Simulation summary

At the the relaxation of a second structure type (r2SCAN+rVV10) level, HgAuTe$_{2}$ (space group P2$_{1}$/c, No. 14) shows a DFT energy gap change ΔE$_{g}$ (initial phase → chalcopyrite) of 0.00 eV and a volume change on transformation to the chalcopyrite structure of 16.8 %.
According to the relaxation of a second structure type (r2SCAN), NaNbN$_{2}$ (space group R$\bar{3}$m, No. 166) has a DFT energy gap change ΔE$_{g}$ (initial phase → chalcopyrite) of 1.46 eV and a volume change on transformation to the chalcopyrite structure of 30.9 %.